[optB86b-vdW] ZrTiZn (P4/mmm): density of states within about 0.2 eV of the Fermi level = 1.110 states/eV per atom
[SG4] Mg2La3Sn (Cmmm, #65): density of states within about 0.2 eV of the Fermi level = 0.937 states/eV per atom
[r2SCAN+SOC] SrRhGe3 (I4mm, #107), external pressure of 2.5 GPa: density of states within about 0.2 eV of the Fermi level = 0.333 states/eV per atom
[DFT-LDA] Mo2PtNi (Pmm2, #25): density of states within about 0.2 eV of the Fermi level = 0.791 states/eV per atom, mean Fermi velocity = 3.430 10⁵ m/s
[r2SCAN meta-GGA] TiNb2TaC4 (Pmm2, #25): density of states within about 0.2 eV of the Fermi level = 0.331 states/eV per atom
[WC] TiPtAuCu (I-4m2): density of states within about 0.2 eV of the Fermi level = 0.864 states/eV per atom, mean Fermi velocity = 1.575 10⁵ m/s
[HISS+SOC] Zn2Y (Fd-3m, #227): density of states within about 0.2 eV of the Fermi level = 0.386 states/eV per atom
[DFT (PBEsol)] TiMo2Al (Ama2, #40): density of states within about 0.2 eV of the Fermi level = 1.063 states/eV per atom, shear modulus (Hill average) = 84.91 GPa, Young's modulus (Hill average) = 222.3 GPa, Poisson's ratio (Hill average) = 0.309, longitudinal speed of sound in a polycrystal = 6.479 km/s, transverse speed of sound in a polycrystal = 3.407 km/s
[DFT-LDA] Sc3C2 (P-3m1, #164), external pressure of 5 GPa: density of states within about 0.2 eV of the Fermi level = 0.761 states/eV per atom
[HSE06 hybrid DFT] tetragonal YC2 (I4/mmm, #139), -1% uniaxial deformation along [110]: density of states within about 0.2 eV of the Fermi level = 0.223 states/eV per atom, mean Fermi velocity = 10.53 10⁵ m/s, energy relative to the unstrained cell = 0.941 meV/atom, uniaxial stress, positive in tension = -2.146 GPa
[DFT (PBEsol)] WMoSn (I4/mmm, #139), (001) biaxial strain, ε = +1%: density of states within about 0.2 eV of the Fermi level = 0.357 states/eV per atom, energy relative to the unstrained cell = 3.731 meV/atom, mean in-plane stress, positive in tension = 3.201 GPa
[r2SCAN meta-GGA] TiNb2CN2 (Cm): density of states within about 0.2 eV of the Fermi level = 0.589 states/eV per atom
[HISS] Mo2N (R-3m, #166), external pressure of 8 GPa: density of states within about 0.2 eV of the Fermi level = 0.382 states/eV per atom, mean Fermi velocity = 5.003 10⁵ m/s
[HSE03] ScO2 (P-1), +1% uniaxial strain along [001]: density of states within about 0.2 eV of the Fermi level = 0.142 states/eV per atom, energy relative to the unstrained cell = 0.372 meV/atom, uniaxial stress, positive in tension = 1.076 GPa
[AM05] Pt5InSi (P4/mmm): density of states within about 0.2 eV of the Fermi level = 0.456 states/eV per atom
[HSE06+D3(BJ)] VSn2S6 (R-3): density of states within about 0.2 eV of the Fermi level = 0.247 states/eV per atom
[PBEsol+SOC] ScMnAsO (P4/nmm, #129), (001) biaxial strain, ε = +0.5%: density of states within about 0.2 eV of the Fermi level = 0.507 states/eV per atom, largest spin moment on one atom = 1.974 μB, largest orbital moment on one atom, in size = 0.032 μB
[DFT (PBEsol)] NbGe (P63/mmc), on the lattice of HfGe: density of states within about 0.2 eV of the Fermi level = 1.017 states/eV per atom, mean Fermi velocity = 4.068 10⁵ m/s, Drude plasma energy (mean over directions) = 5.383 eV, Drude plasma energy (in the basal plane) = 4.922 eV, Drude plasma energy (along c) = 6.202 eV, resistivity times mean free path, ρλ (mean over directions) = 8.070 10⁻¹⁶ Ω m²
[vdW-DF-C09] Hf3Ge (Pm-3m, #221): density of states within about 0.2 eV of the Fermi level = 0.882 states/eV per atom, mean Fermi velocity = 3.738 10⁵ m/s
[DFT (PBEsol)] La2Rh (R-3m, #166) (remark: doubtful: it relaxed to a cell whose proportions differ from the given one's by over 8%): density of states within about 0.2 eV of the Fermi level = 1.024 states/eV per atom, mean Fermi velocity = 3.780 10⁵ m/s, shear modulus (Hill average) = 13.02 GPa, Young's modulus (Hill average) = 33.85 GPa, elastic constant C11 = 64.11 GPa, elastic constant C12 = 38.13 GPa
[r2SCAN meta-GGA] WMo5 (P-3m1, #164): density of states within about 0.2 eV of the Fermi level = 0.532 states/eV per atom, Drude plasma energy (mean over directions) = 8.185 eV, Drude plasma energy (in the basal plane) = 8.140 eV, Drude plasma energy (along c) = 8.275 eV, resistivity times mean free path, ρλ (mean over directions) = 6.739 10⁻¹⁶ Ω m², resistivity times mean free path, ρλ (in the basal plane) = 6.801 10⁻¹⁶ Ω m²
[DFT-LDA] V4CoZn (P4/mmm): density of states within about 0.2 eV of the Fermi level = 1.195 states/eV per atom
[HSE12+SOC] η-AuSn4 (Ccce, #68), +1.6% strain along [001], no Poisson relaxation: density of states within about 0.2 eV of the Fermi level = 0.375 states/eV per atom, energy relative to the unstrained cell = 1.918 meV/atom, uniaxial stress, positive in tension = 1.537 GPa
[HSE06 hybrid DFT] TaNb2W3 (P4/mmm): density of states within about 0.2 eV of the Fermi level = 0.598 states/eV per atom
[vdW-DF3-opt2] Zr2TiVN4 (P3m1): density of states within about 0.2 eV of the Fermi level = 0.541 states/eV per atom
[DFT (PBEsol)] TaAuZn2 (Fm-3m, #225): density of states within about 0.2 eV of the Fermi level = 0.662 states/eV per atom, mean Fermi velocity = 3.192 10⁵ m/s, shear modulus (Hill average) = 30.64 GPa, Young's modulus (Hill average) = 86.44 GPa, elastic constant C11 = 189.4 GPa, elastic constant C12 = 147.3 GPa
[rSCAN] MgZrRuAg (P4mm): density of states within about 0.2 eV of the Fermi level = 0.504 states/eV per atom, mean Fermi velocity = 4.410 10⁵ m/s
[TM] MnFePt2 (I-4m2, #119): density of states within about 0.2 eV of the Fermi level = 0.585 states/eV per atom, mean Fermi velocity = 3.791 10⁵ m/s, spin polarisation near the Fermi level = 49.15 %, largest spin moment on one atom = 3.548 μB
[HSE06 hybrid DFT] LaCoP (I4_1md, #109) (remark: doubtful: a missing or small moment may come from starting with too little spin, or none): density of states within about 0.2 eV of the Fermi level = 0.500 states/eV per atom
[DFT-LDA] AgRuAu2 (I-4m2, #119): density of states within about 0.2 eV of the Fermi level = 1.180 states/eV per atom, mean Fermi velocity = 1.991 10⁵ m/s, spin polarisation near the Fermi level = -34.73 %, largest spin moment on one atom = 0.932 μB
[DFT-LDA] Ti2ZnSn (P4/mmm, #123): density of states within about 0.2 eV of the Fermi level = 0.953 states/eV per atom, mean Fermi velocity = 2.711 10⁵ m/s
[WC] SrAu5 (F-43m, #216) (remark: doubtful): density of states within about 0.2 eV of the Fermi level = 0.348 states/eV per atom